crystal	functional	remark	reaction energy (each species adsorbed separately) [eV]
CH$_3$O* → CH$_3$* + O* on Ru(0001)	RPBE//rev-vdW-DF2	not checked against measurements	-0.77
CH$_2$CHO* → CHCHO* + H* on Mo(321)	r2SCAN+rVV10//rev-vdW-DF2	not checked against measurements	-0.53